Compound; Space group; Method; Remark; Formation energy referenced to the I4/mmm phases of LaFe2C2 and LaMo2C2 [meV per atom]
orthorhombic Mo3FeLa2C4; C222, #21; DFT (PBEsol); doubtful: the cell and its end members may not have kept one structure; 45.49